Computed values

InGaZnO4 quenched into the amorphous state at 270 K ps⁻¹, O atom (bonded to 2 In, 1 Ga and 1 Zn; 2.39 Å from the defect) at an O vacancy holding one H (charge +1; as H on metal; the missing O was bonded to 1 In and 2 Ga; nearest metals Ga at 1.8 Å, Ga at 2.0 Å, In at 2.5 Å, In at 3.2 Å and Zn at 3.2 Å) by HSE06 on r²SCAN geometries (remark: such values missed their lab check; a learned potential made the glass; includes a lasting rearrangement of the glass) => C_Q(¹⁷O) 3.31 MHz